Computed values

formula & symmetry & case & theory & remark & substitutional energy [eV] \\
\hline
Ta$_4$As$_3$P & C2, No. 5 & Sb$_{\mathrm{As}}$ defect (site 2 of 2), substituted fraction x = 1/12 & PET-OMAD-S (machine-learned potential) & - & 1.59 \\
Ga$_4$TeSe$_3$ & P3m1, No. 156 & Br$_{\mathrm{Se}}$ defect (site 1 of 3), 1-in-12 doping, with +2.4% equibiaxial strain parallel to (0001) & PBE+D3(BJ) & doubtful & 0.58 \\
MoCoNi3Si7 & R3m & Sn substituting for Si (site 5 of 7), 1 in 21 & PBEsol & doubtful: it relaxed to a cell whose proportions differ from the given one's by over 8% & 1.23 \\
Cu$_2$Al$_3$ & P$\bar{3}$m1, No. 164 & Zn$_{\mathrm{Al}}$ defect (11-fold site), 1-in-27 doping, with +1.6% equibiaxial strain parallel to (0001) & r2SCAN & doubtful & -0.11 \\
Li$_2$PtOsO$_6$ & R$\bar{3}$, No. 148 & Ta$_{\mathrm{Os}}$ defect, substituted fraction x = 1/4 & LAK & doubtful: it includes the strain energy of another functional's geometry & -6.81 \\
Bi4S3Te3 & - & As substituting for S (3-fold site) in a sheet, 1 in 6 & SevenNet-0 (machine-learned potential) & - & 0.83 \\
In$_2$NAs & P3m1, No. 156 & O$_{\mathrm{N}}$ defect, substituted fraction x = 1/9 & r2SCAN & doubtful: it includes the strain energy of another functional's geometry & -2.44 \\
Sr2RuSnO6 & I4/m & Ga substituting for Ru, 1 in 4 & PBE & doubtful: it includes the strain energy of another functional's geometry & -2.63 \\
Sn$_2$GeSi & P3m1, No. 156 & Al$_{\mathrm{Ge}}$ defect (site 2 of 2), substituted fraction x = 1/8 & PET-OMAD-S (machine-learned potential) & - & 0.40 \\
VNbSe4 & P-6m2 & Ge substituting for Nb, 1 in 4 & SevenNet-0 (machine-learned potential) & doubtful: it includes the strain energy of another functional's geometry & 2.41 \\
α-magnesium bismuthide & - & Sb$_{\mathrm{Mg}}$ defect (6-fold site), substituted fraction x = 1/18 & SCAN & doubtful: it includes the strain energy of another functional's geometry & 1.32 \\
Ca6Pb2NSe & Fm-3m & S substituting for Se, 1 in 4 & PBEsol & - & -0.70 \\
InGa$_3$P$_4$ & R3m, No. 160 & Cd$_{\mathrm{Ga}}$ defect (site 3 of 3), in-plane biaxial strain of +3%, (0001) orientation (pseudocubic {111}), 1-in-12 substitution & PBEsol & - & 1.27 \\
Sn$_2$Ge$_3$Si$_3$ & P1, No. 1 & Ga$_{\mathrm{Si}}$ defect (site 4 of 6), substituted fraction x = 1/12 & PBEsol & - & -0.09 \\
manganese diboride & P6/mmm, No. 191 & Ti$_{\mathrm{Mn}}$ defect, substituted fraction x = 1/8 & SevenNet-l3i5 (machine-learned potential) & not the ground state & -2.09 \\
Ag$_2$Ga$_2$TeSe$_3$ & Fmm2, No. 42 & Zn$_{\mathrm{Ga}}$ defect, substituted fraction x = 1/8 & r2SCAN & - & 0.15 \\